| Compound | Symmetry | Case | Theory | Remark | Result | experiment |
|---|---|---|---|---|---|---|
| Mg10Zn3Ga3 | P-62m, hexagonal | Cu at the Mg position (next to 3 Ga, 2 Mg and 3 Zn), 1 out of 20 | r2SCAN | doubtful | substitutional energy 0.11 eV | - |
| Hf2CrN3 | P-3m1, trigonal | Fe at the Cr position, 1 out of 8 | r2SCAN | - | unit-cell edge length a 3.160 Å; lattice parameter c 14.87 Å; ⟨d⟩ from the doped site to its 6 NNs 2.229 Å; relative change in volume per atom 0.416 % | - |
| Sr5Ga2(0 0 1) surface | C2/c, monoclinic | d_slab = 8.1 Å | HSE06 | doubtful: it includes the strain energy of another functional's geometry | surface energy 0.55 J/m^2 | - |
| SnCd3Se4 | I-42m, tetragonal | - | HSE06 | - | average volume per atom 31.2 Å³/atom | - |
| MgAg2GeS4(1 0 0) surface | I-4, tetragonal | d_slab = 8.5 Å | r2SCAN | - | surface energy 0.65 J/m^2 | - |
| MgRuO4 | P21/c | (001) surface, 7.5 Å film | PBEsol | - | calculated electronic band gap 0.00 eV | - |
| Pt3Ag7 | Pmm2 | - | PBEsol | - | DOS near E_F (about ±0.2 eV) 0.509 states/eV per atom; Hill shear modulus 45.80 GPa; polycrystalline Young's modulus (Hill) 125.3 GPa; Voigt-Reuss-Hill Poisson ratio ν_VRH 0.368; longitudinal wave velocity of the polycrystalline aggregate 3.978 km s⁻¹; transverse wave speed c_T in a polycrystalline solid 1.816 km s⁻¹ | - |
| PtPd2Te4Se2 | Cm, monoclinic | Cl at the Se position (next to 3 Pd), 1 out of 6 | PBEsol | doubtful: the average over energy may be far from the value at the Fermi level itself, and can even change the other way | DOS near E_F (about ±0.4 eV) 0.418 states/eV per atom | - |
| Te2SeO7 | - | Bi substituting for Te in a sheet, 1 in 8 | PBEsol | doubtful | electron affinity 7.34 eV | - |
| TiCu7Al5 | C2 | Zn substituting for Al (next to 6 Cu), 1 in 10 | r2SCAN+D3(BJ)-ATM | - | substitutional energy 0.52 eV | - |
| Fe9Al2Ga | P-3m1 | - | mBEEF | - | DOS near E_F (about ±0.4 eV) 0.464 states/eV per atom; spin polarization near the Fermi level -47.77 %; highest spin moment of any atom 2.496 μ_B | - |
| calcium fluoride (CaF2) | Fm-3m, cubic | Ru at the Ca position, 1 out of 8 | PBEsol | - | net spin magnetization integrated over the cell 4 μ_B; highest spin moment of any atom 3.207 μ_B | - |
| FeAl5 | I4/mcm | Hg substituting for Al (2-fold site), 1 in 40 | vdW-DF2 | doubtful: it includes the strain energy of another functional's geometry | substitutional energy 1.30 eV | - |
| Ti2Fe3Sb2(11-20) surface | R3m, rhombohedral | d_slab = 10.4 Å | HSE06 | doubtful: it includes the strain energy of another functional's geometry | surface energy 2.11 J/m^2 | - |
| zirconium nitride (ZrN) | P-62m, hexagonal | - | r2SCAN | - | calculated electronic band gap 0.00 eV | ZrN (phase not stated): band gap = 0 eV (metallic, no gap) |
| WMoS2Se2 | P3m1, trigonal | Sb at the Se position (next to 3 W), doped with 25% antimony | r2SCAN+D3(BJ) | - | unit-cell edge length a 3.217 Å; lattice parameter c 13.02 Å; ⟨d⟩ from the doped site to its 3 NNs 2.872 Å; relative change in volume per atom 1.700 % | - |